Computed values

Crystal, Space group, Functional, Result
orthorhombic BaCu3InS4, "Ama2, No. 40", r2SCAN, electron mass (along c) 0.23 m_e; electron mass (along a) 0.26 m_e; electron mass (along b) 0.35 m_e
rhombohedral LaPd4Cu2Al, "R-3m, No. 166", r2SCAN, unscreened plasma energy of free electrons 4.70 eV; plasmonic quality −ε1/ε2 at 633 nm 0.58; sunlight absorbed by an opaque piece 35 %; daylight through a 10 nm film 33 %; width of hyperbolic range 0.00 eV; mean interband ε2 from 800 to 2500 nm 42
Hf3In, Pm-3m, r2SCAN, wavelength (dip in reflectance) 740 nm; reflectance (dip in reflectance) 59 %
tetragonal Pd8In2S, "P4/mmm, No. 123", r2SCAN, permittivity at 633 nm (ε1) -9.1; permittivity at 633 nm (ε2) 24
rhombohedral Rb2Cd(CO3)2, "R-3m, No. 166", r2SCAN shifted to the HSE06 gap, onset of direct absorption at 1 per μm 6.03 eV; computed onset above band gap 1.36 eV; onset of direct absorption at 10 per μm 6.47 eV; direct absorption at 589 nm 0.00 per μm; efficiency of an ideal solar cell 0.5 μm thick by direct absorption 0.0 %
hexagonal Ti6NiAl2, "P-62m, No. 189", r2SCAN, mean Bader basin volume (Ti) 13.1 Å³; mean Bader basin volume (Ni) 20.6 Å³; mean Bader basin volume (Al) 22.9 Å³
monoclinic CaZn3Ge2, "C2/m, No. 12", r2SCAN, bulk modulus 64 GPa
trigonal Rb3Mg2SnCl9, "P-3m1, No. 164", r2SCAN+rVV10, hole mass (in the ab plane) 1.4 m_e; hole mass (along c) 30 m_e
orthorhombic Ti2IrGa, "Cmmm, No. 65", r2SCAN, mean Bader basin volume (Ti) 10.3 Å³; mean Bader basin volume (Ir) 22.8 Å³; mean Bader basin volume (Ga) 17.1 Å³
monoclinic Ba2PtSn, "P21/m, No. 11", r2SCAN, interband ε2 (3 eV) 10; interband ε2 (5 eV) 5.2
tetragonal zirconium diphosphide (ZrP2), "I4/mcm, No. 140", r2SCAN, mean Bader charge (Zr) 1.81 e; mean Bader charge (P) -0.90 e
ScZr2Ir3, P-3m1, r2SCAN, formation energy -0.94 eV/atom
ScGa, Cmmm, r2SCAN, largest spin moment within a sphere 0.23 μB
tetragonal Sr2IrInN, "P4/mmm, No. 123", r2SCAN, nearest neighbours (Ir–N) 1.89 Å; nearest neighbours (Sr–N) 2.79 Å; nearest neighbours (Sr–In) 3.37 Å
RbMgFe2Br8, P1, r2SCAN+U+rVV10 shifted to the HSE06 gap, refractive index at long wavelengths 1.91; electronic permittivity 3.64; refractive index at 589 nm 2.05; birefringence at long wavelengths 0.032; birefringence at 589 nm 0.088; onset of direct absorption at 1 per μm 2.29 eV
tetragonal CuIn2PS2, "I-4m2, No. 119", r2SCAN, hole mass (in the ab plane) 0.87 m_e; hole mass (along c) 0.93 m_e